Simulation summary

Crystal  Case  Theory  Remark  Shortest Pt–Ga separation, defect charge +1 [Å]
CuAu-I GaAlAs2  Pt interstitial (Pt_i), an ordered alloy  DFT-HSE06  this charge state isn't settled  2.41